Computed values

formula	space group	system	theory	CQ(⁶⁹Ga) [MHz]	asymmetry parameter of the electric-field-gradient (EFG) tensor	integrated spin magnetization in the atom's Voronoi volume [electrons]	atomic s spin population ρs (PAW sphere) [electrons]	net p-electron spin within the atom's projector augmented-wave sphere [electrons]	atomic d spin population ρd (PAW sphere) [electrons]
wurtzite GaN	P63mc	Fe on Ga's site next to Si on Ga's site, charge +1, spin 5/2, about C1 symmetry, nucleus: Ga with 4 N at 1.95 Å, 3.2 Å from the atom with the most spin	HSE06	-2.06	0.63	0.010	0.002	0.005	0.004